At the DFT-r2SCAN level, the (1 0 0) surface plane of MoP2 in Cmc21 (6.2 Å thin film) shows a work function φ of 4.48 eV. At the DFT-HSE06 level, the (1 0 0) surface plane of AuAl in P4/nmm (10.6 Å thin film) shows a work function φ of 4.51 eV. At the DFT (LDA) level, the (11-20) surface plane of Mn2AuN in R-3m (8.6 Å thin film) shows a work function φ of 4.68 eV. At the DFT-r2SCAN level, the (1 0 0) surface plane of Ga3AlBAs5 in Imm2 (5.8 Å thin film) shows a work function φ of 5.13 eV. At the DFT-PBEsol level, the (11-20) surface plane of MgHfAs2 in R3m (9.5 Å thin film) shows a work function φ of 4.56 eV. At the DFT-HSE06 level, a (10-10)-cut slab of Mn2Ge (thickness ≈ 14 Å, Fe substituted for the outermost Mn) (remark: doubtful) shows a work function φ of 4.51 eV. According to DFT-PBEsol, the (1 0 0) surface plane of Nb2PdSi2 in P4/mbm (19.1 Å thin film) has a work function φ of 3.89 eV. At the DFT (LDA) level, a (111)-cut slab of TiAl3 (thickness ≈ 9 Å, Rh substituted for the outermost Al) shows a work function φ of 4.64 eV. According to DFT-r2SCAN, the (10-11) surface plane of Co3Al4 in R-3m (3.4 Å thin film) has a work function φ of 4.07 eV. According to DFT-HSE06, a (100) film of LuZnSn2 (about 8 Å thick, with Sc for the outermost Lu) has a work function φ of 4.13 eV. At the DFT-PBEsol level, the (0 0 1) surface plane of HfNbSn in I4/mmm (7.6 Å thin film) shows a work function φ of 3.95 eV. At the r2SCAN+SOC level, the (1 1 0) surface plane of Pd8Cu in I4/mmm (5.8 Å thin film) shows a work function φ of 5.05 eV. At the DFT-PBEsol level, the (11-20) surface plane of V2Ru in P-3m1 (8.4 Å thin film) shows a work function φ of 4.79 eV. At the WC level, the (1 1 0) surface plane of TiNi4 in I4/m (11.9 Å thin film) shows a work function φ of 4.29 eV. At the r2SCAN+SOC level, the (11-20) surface of TiTaNb2C3 in R3m (7.8 Å film) shows a work function φ of 3.58 eV. According to DFT-PBEsol, the (10-10) surface plane of Pt2NiAl4 in R-3m (3.6 Å thin film) has a work function φ of 4.20 eV. According to DFT-PBEsol, the point defect Se_{Cl} in a sheet of CoO8Cl2 (1/6 substitution) (remark: doubtful) has a work function φ of 7.15 eV. At the BLYP level, the (1 1 0) surface plane of L21 ScPt2In (6.9 Å thin film) shows a work function φ of 3.56 eV. At the DFT-HSE06 level, the (11-20) surface plane of Zr4CuC2N in R-3m (4.9 Å thin film) shows a work function φ of 3.00 eV. According to DFT-PBEsol, the (1 0 0) surface plane of Pt4Ni5 in I4/mmm (7.8 Å thin film) has a work function φ of 4.95 eV. At the DFT-r2SCAN level, a (0001) film of Cu3Si (about 8 Å thick, with Pd for the outermost Cu) (remark: doubtful) shows a work function φ of 4.89 eV. At the vdW-DF2 level, the (1 1 0) surface plane of ordered Ta0.8Nb0.2Mo in P4/mmm (4.5 Å thin film) shows a work function φ of 4.27 eV. According to EV93, the (10-10) surface plane of MgLaNi2As2 in P-3m1 (10.7 Å thin film) has a work function φ of 3.99 eV. At the DFT-PBEsol level, the (11-20) surface of PbS in P63/mmc (10.2 Å film) shows a work function φ of 4.27 eV. Measurements on PbS (Fm-3m) find a work function of 4.8 eV. At the HSE12s level, the (1 1 0) surface plane of AgCu4 in P4/nmm (7.6 Å thin film) shows a work function φ of 4.28 eV. At the DFT-PBEsol level, the (0 1 0) surface plane of RuRh2Co2Al5 in Cm (6.2 Å thin film) shows a work function φ of 4.84 eV. According to DFT-HSE06, the (0 0 1) surface plane of Rh3In in Pmmn (9.5 Å thin film) has a work function φ of 4.55 eV. At the DFT-PBEsol level, the (1 1 0) surface plane of MoNiP in Pnma (9.2 Å thin film) shows a work function φ of 4.56 eV. At the SCAN+rVV10 level, the (1 1 0) surface plane of Pd2AuBi in Fm-3m (9.3 Å thin film) shows a work function φ of 4.78 eV. According to SOGGA, the (0 0 1) surface plane of Ba3Ga2Si4 in C2/m (8.8 Å thin film) has a work function φ of 3.40 eV. At the r2SCAN+rVV10 level, the (1 1 0) surface plane of IrCoGa2 in P4/mmm (4.2 Å thin film) shows a work function φ of 4.89 eV. At the DFT-r2SCAN level, the (11-20) surface plane of NbAu2 in P6/mmm (11.6 Å thin film) shows a work function φ of 5.07 eV.